Calculated properties

| Crystal | Space group | System | observed | Method | Remark | Result |
|---|---|---|---|---|---|---|
| rhombohedral CdZnSi₂O₆ | R3, #146 | - | - | DFT-PBE | doubtful | hole effective mass mh* harmonically averaged over directions 2.027 m0 |
| orthorhombic In₃Al₂P₅ | Imm2, #44 | - | - | DFT-PBE | - | hole effective mass mh* harmonically averaged over directions 0.245 m0 |
| triclinic Si₃GeN₄SeO | P1, #1 | (100) in-plane biaxial strain of -0.75% | - | DFT-PBEsol | doubtful | hole effective mass mh* harmonically averaged over directions 1.440 m0 |
| elpasolite K₂NaAlF₆ | - | (111) in-plane biaxial strain of +1.5% | - | DFT-PBE | doubtful | hole effective mass mh* harmonically averaged over directions 4.117 m0 |
| Cs2LiAlH6 | Fm-3m | - | - | revPBE | - | hole effective mass mh* harmonically averaged over directions 0.876 m0 |
| TiO2 | C2/m | on the lattice of ZrO2 | unstrained TiO2 (anatase, I41/amd): hole mass 0.8 m_e (298 K) | DFT-r2SCAN | doubtful: a control may not isolate what it is meant to, or may not be quite as described | hole effective mass mh* harmonically averaged over directions 2.200 m0 |
| Cd2MgS3 | P3m1 | +2.4% biaxial strain in the (0001) plane | - | DFT-PBEsol | - | hole effective mass mh* harmonically averaged over directions 0.434 m0; strain energy per atom 8.449 meV per atom; mean in-plane normal stress in the tension-positive convention 2.358 GPa |
| monoclinic Cs₂PbSe₃ | C2/m, #12 | at 1.5 GPa | - | DFT-PBEsol | - | hole effective mass mh* harmonically averaged over directions 0.672 m0 |
| alumotantite (AlTaO₄) | - | [010] axis strained uniaxially by -2% | - | DFT-PBE | - | hole effective mass mh* harmonically averaged over directions 1.488 m0 |
| monoclinic Sb₃B₄N₇ | Cm, #8 | at 2 GPa | - | r2SCAN+rVV10 | doubtful: the gap is so narrow that the bands may be inverted | hole effective mass mh* harmonically averaged over directions 0.874 m0 |
| tetragonal SrCaSn₂O₆ | P4/mmm, #123 | - | - | DFT-PBE | doubtful | hole effective mass mh* harmonically averaged over directions 1.039 m0 |
| rhombohedral Cd₂SnGeO₆ | R3, #146 | +2.4% (0001) biaxial strain, out-of-plane dimension fixed | - | DFT-PBE | doubtful | hole effective mass mh* harmonically averaged over directions 3.087 m0; strain energy per atom 15.47 meV per atom |